First-principles data

NiRb$_{2}$Sb$_{2}$ (Cmcm, #63) was studied in r²SCAN, where its formation enthalpy equals -0.43 eV per atom.
Experimentally, La2CuO4 (phase not stated) has an ordered moment of 0.48 μB (powder, for Cu, 10 K, sample with Neel temperature 220 K, neutron diffraction). Within r²SCAN, T′-phase lanthanum cuprate (remark: the magnetic order is undecided) is found to have a maximum local moment m$_{max}$ of 0.08 μB, a magnetisation μ$_{0M}$ of 0.01 T, an absolute spin polarisation at the Fermi level of 9 % and a FM stabilisation energy against the most favourable competing order of 3 meV per magnetic atom.
Within r²SCAN, ClCs$_{2}$O$_{7}$ (Amm2, #38) (remark: the magnetic order is undecided) is found to have a maximum local moment m$_{max}$ of 0.30 μB, a magnetisation μ$_{0M}$ of 0.06 T and a FM stabilisation energy against the most favourable competing order of 0.0 meV per magnetic atom.
Within r²SCAN, EuPb (P4/mmm, #123) is found to have a maximum local moment m$_{max}$ of 6.97 μB, a magnetisation μ$_{0M}$ of 0.00 T, an absolute spin polarisation at the Fermi level of 0.0 % and a FM stabilisation energy against the most favourable competing order of -41 meV per magnetic atom.
Within vdW-DF-cx, H$_{2}$Lu$_{2}$SeTe (P3m1, #156) is found to have a volume per atom of 16.5 Å^3/atom.
C$_{2}$K$_{6}$O$_{7}$ (R$\bar{3}$, #148) was studied in r²SCAN, where its calculated E$_{g}$^dir equals 2.11 eV.
Within r²SCAN, KNi$_{4}$S$_{4}$ (I4/m, #87) is found to have a formation enthalpy of -0.60 eV per atom.
Within r2SCAN+U, manganese tetrafluoride (MnF$_{4}$) (Cmce, #64) is found to have a density ρ of 3.72 g/cm3 and an energy above the lowest-energy combination of other phases of 43 meV/atom.
TlScZrS6 (C2/m) was studied in r2SCAN+rVV10, where its formation enthalpy equals -1.33 eV per atom.
Within r²SCAN, lithium tetrahydroberyllate (Li$_{2}$BeH$_{4}$) (P$\bar{4}$2c, #112) is found to have a calculated energy gap of 4.92 eV.
Within r²SCAN, LiFeCr2O8 (P-4) is found to have a volume per atom of 19.9 Å^3/atom.
Within r2SCAN+rVV10, HNaSe$_{2}$V$_{2}$ (P4/mmm, #123) is found to have a FM stabilisation energy against the most favourable competing order of -421 meV per magnetic atom.